1. marcasite-type FeSe2 in Pnnm, +1% biaxial strain in the (010) plane: LDA+U strain energy per atom 2.840 meV per atom, mean biaxial stress (tension positive) 2.931 GPa
2. S in P3121: PBE+D3(BJ) mass density 2.283 g/cm³, mean nearest-neighbor separation 2.088 angstrom, unit cell dimension a 4.269 angstrom, cell parameter along the c axis 4.432 angstrom, shortest distance between sulfur and a neighbouring atom 2.088 angstrom [experimental value: S (S8 molecular solid, Fddd): density = 2.07 g/cm³ (298 K)]
3. Ni2Fe2N in P4/mmm: r2SCAN near-Fermi-level density of states (DOS, window half-width ≈ 0.2 eV) 0.642 states/eV per atom, spin polarisation of the electronic states near the Fermi level -64.66 %, highest spin moment of any atom 2.631 μB
4. BaSrTi2O6 in Pm, -1.5% uniaxial strain along [100]: PBE cell volume per atom 13 A^3/atom
5. SiGe in R-3m: AM05 calculated band gap 0.4 eV [experimental value: Si0.5Ge0.5 (alloy, amorphous): optical gap = 1.45 eV (film, hydrogenated a-Si,Ge:H, about 50 at.% Ge, glow discharge, Tauc plot)]
6. InAl5P6 in Cm: GFN1-xTB (tight binding) cell volume per atom 22 A^3/atom
7. YGaN2 in Pmc21: PBEsol cell volume per atom 14 A^3/atom
8. TaSb2VO10 in Amm2, +0.75% biaxial strain in the (010) plane: PBEsol calculated band gap 1.2 eV